First-principles data

r2SCAN+rVV10 with HSE06 band edges run on WO8P2 [C2/m], Sb-for-W substitution (Sb_{W}), in the growth that favours it most finished: formation energy (charge 0, Fermi level at VBM) = 2.33 eV, formation energy (charge -1, Fermi level at VBM) = 4.70 eV
r2SCAN+rVV10 run on Ba2P [P-3m1] finished: electronic density of states at the Fermi level N(EF) = 0.28 per eV per atom, unrenormalised electronic heat capacity coefficient = 1.98 mJ/(mol K²)
DFT-HSE06 run on β-SiC, B in an interstitial position (B_{i}) (remark: further charges may be stable) finished: (+3/+2) triple donor level above the valence band = 1.40 eV, (+3/+2) triple donor level below the conduction band = 0.83 eV, (+2/+1) double donor level above the valence band = 1.60 eV, (+2/+1) double donor level below the conduction band = 0.63 eV, (+1/0) donor level above the valence band = 2.19 eV, (+1/0) donor level below the conduction band = 0.04 eV
DFT-r2SCAN run on ZnOsTh2 [P21/m], 189Os Mössbauer effect finished: nuclear quadrupole coupling constant of osmium = 17.83 mm/s, main component Vzz of the EFG tensor at Os = 25.0 ×10²¹ V/m², quadrupole asymmetry parameter for osmium = 0.95
DFT-r2SCAN run on InAuZr4N2 [P-6m2], 197Au Mössbauer effect finished: quadrupole splitting ΔEQ of Au = -5.45 mm/s, main component Vzz of the EFG tensor at Au = -51.4 ×10²¹ V/m², quadrupole asymmetry parameter for gold = 0.00
DFT-r2SCAN run on Ru3ZrB2 [P6/mmm] finished: magnitude of CQ(Ru) = 78.5 MHz, highest Ru NQR frequency = 22.2 MHz, main component Vzz of the EFG tensor at B = -0.23 ×10²¹ V/m², quadrupole asymmetry parameter for boron = 0.01, magnitude of CQ(B) = 0.224 MHz, highest B NQR frequency = 0.112 MHz
DFT-HSE06 run on amorphous HfO2, Pd on Hf's site (remark: this method failed its lab check; a learned potential made the glass) finished: standard deviation over sites of the -1/-2 transition level above the valence band edge = 0.36 eV, standard deviation over sites of the -2/-3 transition level above the valence band edge = 0.42 eV, standard deviation over sites of the -3/-4 transition level above the valence band edge = 0.47 eV
DFT-r2SCAN run on ZnAu4AgMg2 [P4/mmm] finished: main component Vzz of the EFG tensor at Au = 3.80 ×10²¹ V/m², quadrupole asymmetry parameter for gold = 0.63, magnitude of CQ(Au) = 50.3 MHz, highest Au NQR frequency = 26.8 MHz
DFT-r2SCAN run on Mg2Sc2C [R-3m] finished: ħω_p = 2.59 eV, root-mean-square Fermi velocity = 3.98 ×10⁵ m/s, figure of merit ρ0λ = 32.0 ×10⁻¹⁶ Ω m², plasma frequency along the direction where it is lowest = 1.14 eV, largest intraband plasma frequency = 3.07 eV, ρ × λ (best axis) = 23.5 ×10⁻¹⁶ Ω m²
r2SCAN shifted to the HSE06 gap run on SrO2 [Immm] finished: lowest photon energy with direct absorption coefficient α_dir ≥ 10 μm⁻¹ = 8.72 eV
r2SCAN with spin–orbit coupling run on TcK2I2Br4 [C2/m] finished: technetium orbital moment m_orb for the [−0.18 0 1] spin direction = 0.072 Bohr magnetons, bromine orbital moment m_orb for the [−0.18 0 1] spin direction = 0.004 Bohr magnetons, μ_orb of Tc (spins ∥ b) = 0.068 Bohr magnetons
DFT-r2SCAN run on La10ZnSi5 [Fmm2] finished: main component Vzz of the EFG tensor at Zn = 1.81 ×10²¹ V/m², quadrupole asymmetry parameter for zinc = 0.84, magnitude of CQ(Zn) = 5.34 MHz, highest Zn NQR frequency = 1.45 MHz
r2SCAN+U run on Pd3CuO6 [P1] finished: Js = 0.10 T
HSE06 with spin–orbit coupling run on BiTeSe3 [P21/m], holes finished: Seebeck coefficient (1e+18 cm⁻³ doping, 900 K) = -2 μV/K, Seebeck coefficient (1e+19 cm⁻³ doping, 900 K) = -2 μV/K, Seebeck coefficient (1e+20 cm⁻³ doping, 900 K) = -2 μV/K
r2SCAN+rVV10 run on AuPd5Ba12 [C2/m], 197Au Mössbauer effect finished: quadrupole splitting ΔEQ of Au = -0.27 mm/s, main component Vzz of the EFG tensor at Au = -2.58 ×10²¹ V/m², quadrupole asymmetry parameter for gold = 0.02
DFT-r2SCAN run on PdMgSr [Pnma], neutral Sr vacancy (V_{Sr}), Sr-rich finished: formation energy before relaxation = 2.44 eV
DFT-r2SCAN run on In6IrO12 [R-3] finished: magnitude of CQ(Ir) = 107 MHz, highest Ir NQR frequency = 53.7 MHz
DFT-r2SCAN run on Au2AgMg8 [C2/m], 197Au Mössbauer effect finished: quadrupole splitting ΔEQ of Au = 1.17 mm/s, main component Vzz of the EFG tensor at Au = 11.0 ×10²¹ V/m², quadrupole asymmetry parameter for gold = 0.15
DFT-r2SCAN run on C15 BiAu2 finished: main component Vzz of the EFG tensor at Au = -27.0 ×10²¹ V/m², quadrupole asymmetry parameter for gold = 0.00, magnitude of CQ(Au) = 357 MHz, highest Au NQR frequency = 178 MHz
DFT-r2SCAN run on BiP4O12 [C2/c] finished: hole mass along the b-axis = 8.6 m0, m*h,∥c = 9.3 m0
r2SCAN with spin–orbit coupling run on NiCoSc2C [P4/mmm] finished: magnetic anisotropy energy density = 0.38 MJ/m³, MCA energy = 0.084 meV per magnetic atom, anisotropy field Ba = 4.5 T, magnetic hardness parameter = 3.30, theoretical maximum energy product = 9 kJ/m³
DFT-r2SCAN run on IrNi4Fe [Cmmm] finished: main component Vzz of the EFG tensor at Ir = -2.91 ×10²¹ V/m², quadrupole asymmetry parameter for iridium = 0.87, magnitude of CQ(Ir) = 57.5 MHz, highest Ir NQR frequency = 32.2 MHz
DFT-HSE06 run on galena (PbS), W in an interstitial position (W_{i}) finished: (+5/+4) transition level above the valence band = 0.04 eV, (+5/+4) transition level below the conduction band = 0.77 eV, (+4/+3) transition level above the valence band = 0.74 eV, (+4/+3) transition level below the conduction band = 0.07 eV
r2SCAN+rVV10 run on MoTe2 monolayer on a TaC(100) electrode finished: vacuum-level shift ΔE_vac upon sheet adsorption = 0.398 eV
DFT-r2SCAN run on SnCuPd2 [Pmma] finished: width of the hyperbolic region = 0.00 eV
DFT-r2SCAN run on Hf4AuZn3 [Pmm2] finished: main component Vzz of the EFG tensor at Au = 40.2 ×10²¹ V/m², quadrupole asymmetry parameter for gold = 0.08, magnitude of CQ(Au) = 532 MHz, highest Au NQR frequency = 266 MHz
r2SCAN+rVV10 with HSE06 band edges run on ordered Cd0.5Zn0.5Te [Cm], Mn-for-Zn substitution (Mn_{Zn}), site 2a at 0.49 0 0.49, in the growth that favours it most finished: defect formation enthalpy with the Fermi energy at midgap = 0.03 eV
DFT-r2SCAN run on PdIr2Sc3 [P4/mmm], 193Ir Mössbauer effect finished: quadrupole splitting ΔEQ of Ir = 1.28 mm/s, main component Vzz of the EFG tensor at Ir = 8.28 ×10²¹ V/m², quadrupole asymmetry parameter for iridium = 0.00
r2SCAN with spin–orbit coupling run on Mn3FeIr12 [P4/mmm] finished: m_orb(Fe) for M ∥ c = 0.102 Bohr magnetons, orbital moment μL of Fe with magnetisation parallel to [110] = 0.103 Bohr magnetons
r2SCAN+rVV10 run on CdMg2Te3 [Cc] finished: rms vibrational amplitude of Te in the a direction at 298 K = 0.131 Å, square root of the b-axis mean-square displacement of Te at 298 K = 0.130 Å, root mean square atomic displacement (Te, ∥ c, 298 K) = 0.132 Å
HSE06 with spin–orbit coupling run on Al5C3N [P63/mmc], CB electrons finished: (S²σ/τ)_max at T = 300 K = 8.9 ×10¹⁰ W/(m K² s), (S²σ/τ)_max at T = 600 K = 26 ×10¹⁰ W/(m K² s), (S²σ/τ)_max at T = 900 K = 45 ×10¹⁰ W/(m K² s)
HSE06 with spin–orbit coupling run on C8H7CuO2S [Pc], CB electrons finished: Seebeck coefficient (1e+18 cm⁻³ doping, 300 K) = -509 μV/K, Seebeck coefficient (1e+19 cm⁻³ doping, 300 K) = -311 μV/K, Seebeck coefficient (1e+20 cm⁻³ doping, 300 K) = -126 μV/K, Seebeck coefficient (1e+21 cm⁻³ doping, 300 K) = -49 μV/K